Computed values

PBEsol on r2SCAN+rVV10 geometries gives a free-standing (001) film of 6 cation layers cut from monoclinic (P21/c) ZrO2 (1×2 cell, bare) (remark: not checked against measurements) an E_surf (mean of both faces) of 1.4 J m⁻², an energy above the bulk monoclinic (P21/c) polymorph of 400.0 meV per cation and an absolute vacuum-level difference between the two surfaces of 0.00 eV.

one-shot HSE06 on r2SCAN+rVV10 orbitals and geometries gives a free-standing (111) film of 5 cation layers cut from non-polar orthorhombic (Pbcn) HfO2 (indexed on a 4.9 × 5.7 × 5.2 Å cell, with 2 H2O taken up on each face per 48 Å² cell) (remark: the same calculation in r2SCAN+rVV10 missed its lab check) an E_surf (mean of both faces, relative to the crystal and free H2O at 0 K) of 0.2 J m⁻² and a reaction energy per H₂O taken up by the bare film (negative if exothermic) of -1.665 eV.

r2SCAN on r2SCAN+rVV10 geometries predicts that a free-standing (011) film of 12 cation layers cut from monoclinic (P21/c) Hf0.5Zr0.5O2 (Hf and Zr in alternate planes, bare) (remark: not checked against measurements) has an E_surf (mean of both faces) of 1.7 J m⁻², an energy above the bulk monoclinic (P21/c) polymorph of 325.5 meV per cation and an absolute vacuum-level difference between the two surfaces of 0.02 eV.